compound, symmetry, method, stiffness matrix element C33 [GPa], stiffness matrix element C44 [GPa], Poisson's ratio (Voigt–Reuss–Hill average), longitudinal acoustic velocity (polycrystalline average) [km/s], transverse acoustic velocity v_T in polycrystalline form [km/s], Debye temperature from elastic constants [K]
Ta₄WRu, P4/mmm, DFT-PBEsol, 362.5, 87.46, 0.343, 4.650, 2.271, 298.3
Hf₂PdNiSi₂, R3m, DFT-r2SCAN, 282.9, 76.13, 0.290, 5.318, 2.892, 372.7